{"compound": "wurtzite GaN", "space_group": "P63mc", "system": "interstitial F, charge -1", "method": "DFT (r2SCAN)", "remark": "such values missed their lab check", "initial-state N 1s BE shift vs. the perfect crystal (avg. of 3 atoms, 2.3 Å from defect center) [eV]": -0.74, "initial-state N 1s BE shift vs. the perfect crystal (avg. of 3 atoms, 2.4 Å from defect center) [eV]": -0.81}